Computed values

Q: What does r²SCAN+rVV10 give for La3Y5Se8 in R-3m?
A: The imaginary part of the dielectric constant due to interband transitions at 3 eV is 1.3 and the imaginary part of the dielectric constant due to interband transitions at 5 eV is 6.2.